First-principles data

Si6GeSn5 (P3m1, #156), Ga_Sn (site 5 of 5), site fraction 1/15
functional: PET-OMat-S (machine-learned potential)
substitution energy: -0.08 eV

Al2CS (R3m, #160), N_C, site fraction 1/7
functional: DFT-PBE
remark: doubtful: it includes the strain energy of another functional's geometry
substitution energy: -1.57 eV

Sn2AuIrZr2 (R3m, #160), Fe_Ir, site fraction 1/4
functional: DFT-PBE
remark: doubtful: it includes the strain energy of another functional's geometry
substitution energy: 1.83 eV

NbVO5 (Cc), Cl substituting for O (site 5 of 5), 1 in 20
functional: DFT-r2SCAN
remark: doubtful: it includes the strain energy of another functional's geometry
substitution energy: 1.77 eV